Calculated properties

Within one-shot HSE06 on r2SCAN+rVV10 orbitals and geometries, a free-standing (110) film of 3 cation layers cut from non-polar orthorhombic (Pbcn) ZrO2 (indexed on a 5.0 × 5.6 × 5.2 Å cell, bare) (remark: this method missed its lab check; the Pbcn crystal isn't quite a minimum; it may have no barrier to the lower form; only metastable; the k-mesh can miss a band edge) is found to have a bulk-referenced ionization potential (average of the two surfaces) of 7.42 eV.

a slab model of the orthorhombic Pbcn HfO2 (110) surface (free-standing, 4 cation layers) (Miller indices referred to a 4.9 × 5.7 × 5.2 Å cell, clean surface) was studied in HSE06 on r2SCAN+rVV10 geometries (remark: not checked against measurements; the k-mesh can miss a band edge), where its ionisation energy (mean of both faces) equals 7.50 eV, its average electron affinity (EA) of the top and bottom surfaces equals 1.64 eV and its calculated band gap (counting any surface states) equals 5.86 eV.

Within one-shot HSE06 on r2SCAN+rVV10 orbitals and geometries, an unsupported (111) nanosheet comprising 2 cationic layers of m-Hf0.5Zr0.5O2 (P21/c) (49 Å² in-plane cell with alternate Hf and Zr layers, 4 O replaced by 4 × 2 F at each of the two surfaces) (remark: not checked against measurements; it may have no barrier to the lower form; only metastable; the k-mesh can miss a band edge) is found to have a higher of the two faces' vacuum levels minus the valence band edge energy of 11.08 eV, an ionization energy of the surface with the lower vacuum level of 11.05 eV, an electron affinity of the surface with the higher vacuum level of 4.67 eV, an EA (lower-vacuum-level face) of 4.64 eV and a calculated band gap (counting any surface states) of 6.41 eV.